DFT results

Crystal	Case	Method	Remark	Result
the reaction Si2H6* → 2 SiH3* on Mo(110) precovered with 1.7 (CH3)3CN per nm²	1.75 nm² cell	rev-vdW-DF2	not checked against measurements; an adsorbed state may be short-lived; only a state on top of the layer, and a chemisorbed one may have been missed; it may split as it lands	Δ_rE for separately adsorbed species -4.21 eV
Si2N2O (amorphous)	reaction Si-N + HCl → Si-Cl + H-N of one molecule with one Si-N bond, at one 1.73 Å bond picked for a low transition state, with the attacked Si bonded to 1 O and 3 N, and the leaving N to 3 Si at angles of 93° and 156° to the bond	rev-vdW-DF2 on r2SCAN+rVV10 geometries	the same calculation in r2SCAN+rVV10 missed its lab check on reaction energies; a learned potential made the glass; the attacked bond doesn't fully break	Δ_rE relative to the infinitely separated molecule and glass, negative if exoergic 0.07 eV